DFT results

r2SCAN meta-GGA run on amorphous InGaZnO4 of low density (5.53 g/cm³), O atom (bonded to 2 Ga and 1 Zn; 2.88 Å from the defect) at an O vacancy (charge 0; the missing O was bonded to 3 In and 1 Ga; nearest metals In at 2.2 Å, Ga at 2.2 Å, In at 2.4 Å, In at 2.8 Å and In at 3.0 Å) (remark: not checked against measurements; a learned potential made the glass; with the core hole its sign may differ) finished: initial-state ΔBE(O 1s) vs. the O mean in the defect-free film = 0.54 eV, O 1s binding energy shift in the initial-state approximation, relative to the same atom without the defect = 0.37 eV